DFT results

We ran r²SCAN on In₄GaAlP₆ (P3m1) and found that its lattice constant a is 4.072 Å and its lattice constant c is 20.00 Å. When antimony substituting for arsenic (site 3 of 3) in TeAs₂ (P-3m1) (1/42 substitution) is calculated with r2SCAN+D3(BJ), the lattice constant a is 3.946 Å, the lattice constant c is 16.22 Å, the mean distance from the doped site to its 3 nearest neighbours is 2.745 Å and the change in volume per atom is 0.774 %. When a (010) thin film of MoPt₅ (slab thickness of about 12 Å) is calculated with PBEsol, the lattice constant a is 3.883 Å, the lattice constant b is 3.927 Å, the mean distance to the nearest neighbour is 2.691 Å and the height between the outermost atoms is 9.584 Å. We ran HSE06 on Ca4ZnO5 (I4) and found that its lattice constant a is 7.390 Å, its lattice constant c is 4.784 Å, its density is 3.886 g/cm³, its mean distance to the nearest neighbour is 2.241 Å and its shortest distance between two atoms is 2.050 Å. When LaTi₂O₆ (I-42m) is calculated with r²SCAN, the lattice constant a is 5.444 Å, the lattice constant c is 7.760 Å, the density is 4.774 g/cm³, the mean distance to the nearest neighbour is 2.005 Å and the mean distance from Ti to its 6 nearest neighbours is 1.939 Å. We ran r²SCAN on Ca substituting for Sn in LiNbO3-type ZnSnO3 (R3c) (1 in 8) and found that its lattice constant a is 5.280 Å, its lattice constant c is 14.14 Å, its mean distance from the doped site to its 6 nearest neighbours is 2.275 Å and its change in volume per atom is 1.261 %. When Y₄RuPt₃ (P4/mmm) is calculated with r²SCAN, the lattice constant a is 3.455 Å and the lattice constant c is 13.87 Å. We ran r²SCAN on tungsten substituting for zinc in zincblende ZnS (1/16 substitution) and found that its lattice constant a is 5.396 Å, its mean distance from the doped site to its 4 nearest neighbours is 2.332 Å and its change in volume per atom is 0.631 %.